formula  space group  system  method  remark  result
MnAgIn2Se4  I-42m  -  DFT-PBEsol  -  density of states within about 0.4 eV of the Fermi level 0.317 states/eV per atom; spin polarisation near the Fermi level -51.92 %; largest spin moment on one atom 3.922 μB
Ti2Ta2Ru3Cu  R3m  Ta_Ru^{0} defect (site 2 of 3), 32-atom cell  DFT-PBEsol  -  density of states within about 0.4 eV of the Fermi level 0.631 states/eV per atom
MgAuAg3  C2/c  -  BEEF-vdW  -  density of states within about 0.4 eV of the Fermi level 0.272 states/eV per atom
Y5NiSe4  I4/m  -  DFT-HSE06  -  density of states within about 0.4 eV of the Fermi level 0.510 states/eV per atom
CrCo2Zn2  I4/mmm  -  r2SCAN+rVV10  -  density of states within about 0.4 eV of the Fermi level 0.672 states/eV per atom
güggenite (MgCu2O3)  -  -  BEEF-vdW  -  density of states within about 0.4 eV of the Fermi level 0.362 states/eV per atom
ordered W0.5Mo0.5Ge0.25Si1.75  Cm  V_W^{0} defect (next to 2 Ge and 8 Si), 36-atom cell  DFT (LDA)  -  density of states within about 0.4 eV of the Fermi level 0.143 states/eV per atom
CuIn  P6_3/mmc  -  DFT-PBEsol  doubtful  density of states within about 0.4 eV of the Fermi level 0.384 states/eV per atom
ZrGeSSe3  P1  -  rev-vdW-DF2  -  density of states within about 0.4 eV of the Fermi level 0.212 states/eV per atom; energy of mixing from Zr2SSe3 and Ge2SSe3 in the P-1 structure 48.79 meV/atom
CrMnPd6  P4/mmm  Co_Cr defect, 1 in 4  DFT-r2SCAN  -  density of states within about 0.4 eV of the Fermi level 1.019 states/eV per atom; spin polarisation near the Fermi level 8.67 %; net spin moment of the cell 33.75 μB; largest spin moment on one atom 4.304 μB
ScRh3Si7  R-3c  Al_Si defect (9-fold site), 1 in 28  DFT-HSE06  -  density of states within about 0.4 eV of the Fermi level 0.062 states/eV per atom
Sr2AuSb  P4/mmm  V_Sr^{0} defect, 32-atom cell  AM05  -  density of states within about 0.4 eV of the Fermi level 0.355 states/eV per atom
Mg8YZn4  I4/mmm  -  DFT-PBEsol  -  density of states within about 0.4 eV of the Fermi level 0.352 states/eV per atom
Ba2FeNbO6  P4/mmm  -  DFT-r2SCAN  not the ground state  density of states within about 0.4 eV of the Fermi level 0.138 states/eV per atom; spin polarisation near the Fermi level -52.09 %; largest spin moment on one atom 3.928 μB
Nb2BAs  P6_3/mmc  -  DFT-HSE06  -  density of states within about 0.4 eV of the Fermi level 0.232 states/eV per atom
FeAl6  Cmcm  Mn_Fe defect, 1 in 4  optB86b-vdW  -  density of states within about 0.4 eV of the Fermi level 0.321 states/eV per atom